Simulation summary

V_N near the Si$_3$N$_4$/GaN interface on the polar faces of GaN (6.0 Å into GaN from interface 2, N-polarity (000$\bar{1}$) face of GaN touching Si$_3$N$_4$, 4 bonds to Ga) was studied in HSE06 (remark: one site in one model; a metastable level; this method missed its lab check), where its vertical charge transition level above the GaN VBM (charge +2 → +1) equals 1.32 eV.
a near-interface Ga vacancy, Al$_2$SiO$_5$ on (0001) GaN (3.5 Å into GaN from interface 1, Ga-polarity (0001) face of GaN touching Al$_2$SiO$_5$, 4 bonds to N) was studied in HSE06 (remark: one site in one model; a metastable level; the defect moves or rebonds away from this site; includes a wider rearrangement of the stack; not converged with the cell's size; this method missed its lab check; includes rebonding), where its vertical charge transition level above the GaN VBM (charge +2 → +1) equals 3.76 eV, its lattice relaxation energy following the vertical +2 → +1 transition equals 1.46 eV, its vertical charge transition level above the GaN VBM (charge +1 → +2) equals 0.46 eV, its lattice relaxation energy following the vertical +1 → +2 transition equals 1.84 eV and its mass-weighted distortion ΔQ (+2/+1) equals 12.6 amu^½ Å.